First-principles data

An O atom (bonded to 1 In, 1 Ga and 1 Zn; to 2 In, 1 Ga and 1 Zn without the defect; 2.86 Å from the defect) at interstitial H (charge -1; as a hydroxyl; nearest metals Ga at 2.4 Å, Zn at 2.5 Å, In at 3.1 Å, Ga at 3.4 Å and Zn at 3.6 Å) in low-density amorphous InGaZnO4 (5.53 g/cm³) was studied in r2SCAN meta-GGA (remark: not checked against measurements; a learned potential made the glass; metals trap two of the electrons, and in HSE06 such forms are almost never as stable as charge +1; includes a lasting rearrangement of the glass; without the cell's charged background, about 0.2 eV higher per unit of positive charge; with the core hole its sign may differ), where its O 1s binding energy shift in the initial-state approximation, relative to the O mean in the pristine film equals 0.02 eV and its initial-state O 1s core-level shift (CLS) from the same atom's binding energy in the pristine structure equals -0.31 eV.